DFT results

1. 57HfO2-35SiO2-8SrO glass (mol%): r2SCAN meta-GGA (remark: a learned potential made the glass) DC dielectric constant 12.3
2. 69.8HfO2-26ZrO2-4.2Al2O3 glass (mol%): r2SCAN meta-GGA (remark: a learned potential made the glass) DC dielectric constant 19.1
3. 70.1SiO2-18.2Na2O-11.7B2O3 glass (mol%): r2SCAN meta-GGA (remark: a learned potential made the glass) DC dielectric constant 5.24
4. amorphous Hf79Mg16La5 oxide: r2SCAN meta-GGA (remark: a learned potential made the glass) DC dielectric constant 18.8
5. amorphous Sn46Zn29Mg25 oxide: r2SCAN meta-GGA (remark: a learned potential made the glass) DC dielectric constant 13.8
6. 50SiO2-23.9BaO-8.7Al2O3-17.4ZrO2 glass (mol%): r2SCAN meta-GGA (remark: a learned potential made the glass) DC dielectric constant 9.41
7. amorphous Hf37Zr33Ta30 oxide: r2SCAN meta-GGA (remark: a learned potential made the glass) DC dielectric constant 19.3
8. Hf0.75Zr0.19Si0.06O0.878N0.748 glass: r2SCAN meta-GGA (remark: a learned potential made the glass) DC dielectric constant 24.2
9. 53Al2O3-36Ta2O5-11La2O3 glass (mol%): r2SCAN meta-GGA (remark: a learned potential made the glass) DC dielectric constant 13.1
10. 67ZnO-24.9SnO2-8.1In2O3 glass (mol%): r2SCAN meta-GGA (remark: a learned potential made the glass) DC dielectric constant 14.0
11. 76.9SiO2-20.5GeO2-2.6La2O3 glass (mol%): r2SCAN meta-GGA (remark: a learned potential made the glass) DC dielectric constant 4.82
12. amorphous Hf77Al12Ti11 oxide: r2SCAN meta-GGA (remark: a learned potential made the glass) DC dielectric constant 18.2
13. Si0.7Al0.3O0.636N0.809 glass: r2SCAN meta-GGA (remark: a learned potential made the glass) DC dielectric constant 8.34
14. 52Ta2O5-48Al2O3 glass (mol%): r2SCAN meta-GGA (remark: a learned potential made the glass) DC dielectric constant 12.7
15. Hf0.61Ba0.39O0.739N0.581 glass: r2SCAN meta-GGA (remark: a learned potential made the glass) DC dielectric constant 17.5
16. 56.8HfO2-33.9ZrO2-9.3La2O3 glass (mol%): r2SCAN meta-GGA (remark: a learned potential made the glass) DC dielectric constant 20.6
17. Ge32As14Se54 glass: r2SCAN meta-GGA (remark: a learned potential made the glass) DC dielectric constant 12.1
18. Si0.81Al0.19O1.16N0.497 glass: r2SCAN meta-GGA (remark: a learned potential made the glass) DC dielectric constant 6.03
19. amorphous Al63Y24Hf13 oxide: r2SCAN meta-GGA (remark: a learned potential made the glass) DC dielectric constant 12.6
20. 53.3HfO2-18.3Y2O3-28.4ZrO2 glass (mol%): r2SCAN meta-GGA (remark: a learned potential made the glass) DC dielectric constant 19.3
21. 73.1HfO2-14.3Al2O3-12.6TiO2 glass (mol%): r2SCAN meta-GGA (remark: a learned potential made the glass) DC dielectric constant 17.0
22. amorphous Zr68Al17Sc15 oxide: r2SCAN meta-GGA (remark: a learned potential made the glass) DC dielectric constant 20.1
23. amorphous Zn61Sn39 oxide: r2SCAN meta-GGA (remark: a learned potential made the glass) DC dielectric constant 13.9
24. Hf0.81Al0.19O1.225N0.453 glass: r2SCAN meta-GGA (remark: a learned potential made the glass) DC dielectric constant 20.6